DFT results

We ran r2SCAN+rVV10 on AlLuSe3 (Cmc2_1, #36) and found that its calculated band gap is 2.26 eV.
When Si2P2S (Cc) is calculated with HSEsol, the calculated least direct gap is 2.57 eV and the density is 2.54 g/cm³.
When magnesite (MgCO3) (R-3c) is calculated with a fit to the RPA's screening (on r2SCAN's bands), the inverse range of the screening is 1.51 Å⁻¹.
We ran r2SCAN+U on CrF6InTl2 (Fm-3m, #225) and found that its magnetic moment is 0.00 μB/atom.
We ran DFT (r2SCAN) on Rb3Te4V (I-43m, #217) and found that its volume is 42.3 Å³/atom.
We ran DFT (r2SCAN) on Cs2PtHg (P-3m1) and found that its magnetic moment is 0.00 μB/atom.
We ran r2SCAN+rVV10 on BiNa3S4Zn (R3m, #160) and found that its formation energy is -0.97 eV/atom.
When RbMo4O12 (C2/m) (no spin) is calculated with r2SCAN+rVV10, the volume is 15.4 Å³/atom.
We ran GW (G0W0@r2SCAN) on Li3Se4Ta (P-43m, #215) (start: r²SCAN) and found that its calculated band gap is 4.63 eV.
When AsIrLa (I4_1md, #109) (compare: mixture) is calculated with PBE against the same mixture, the energy in PBE above the mixture of its competing phases is 26 meV per atom.
We ran DFT (r2SCAN) on LuPtTh (Cmcm, #63) and found that its formation energy is -0.84 eV/atom.
When Rb2Fe5O9 (P-3m1) is calculated with r2SCAN+U, the volume is 13.6 Å³/atom.
When Na2MnSnP (P4/nmm) is calculated with DFT (r2SCAN), the density is 3.76 g/cm³, the energy above competing phases is 56 meV/atom, the cohesive energy is 2.88 eV/atom and the states at Fermi level is 0.10 per eV per atom.
We ran r2SCAN+rVV10 on Cu2MoSe4 (P-42c, #112) and found that its formation energy is -0.39 eV/atom.
When Bi3O4S2Y (Cm, #8) is calculated with rev-vdW-DF2, the volume is 17.5 Å³/atom.
We ran hybrid DFT (HSE06) on AlI4Tl (I-4, #82) and found that its calculated least direct gap is 4.09 eV.
When Mo2PbS6Sn (Pc, #7) is calculated with r2SCAN+rVV10, the formation energy is -0.81 eV/atom.
We ran DFT (r2SCAN) on Mn2O3(OH) (Pmc21) and found that its shear modulus is 65 GPa and its Young's modulus is 163 GPa.
When copper trifluoride (R-3c, #167) is calculated with r2SCANh, the largest atomic moment is 1.25 μB, the magnetisation is 0.00 T and the lead of parallel spins over the best other order is -129 meV per magnetic atom.
We ran DFT (r2SCAN) on NiRe (Pmma, #51) and found that its formation energy is -0.02 eV/atom.
We ran r2SCAN+U, with Eu²⁺ and U = 5 eV on Br3EuLi (Pnma, #62) and found that its position of the lowest empty 4f level by r2SCAN+U is 11.4 eV and its position of the highest filled 4f level by r2SCAN+U is 0.8 eV.
We ran DFT (r2SCAN) on manganese(II) selenite (Pnma, #62) and found that its density is 4.91 g/cm³, its energy above competing phases is 112 meV/atom and its cohesive energy is 4.19 eV/atom.
We ran PBEsol+U+V (U and V by linear response) on rhombohedral lanthanum iron oxide (R-3c, #167) (element: Fe) and found that its largest moment of an atom by PBEsol+U+V is 3.87 μB.
When F6LiMn2 (Cmmm, #65) is calculated with r2SCAN+U, the density is 3.68 g/cm³, the energy above competing phases is 20 meV/atom and the states at Fermi level is 0.13 per eV per atom.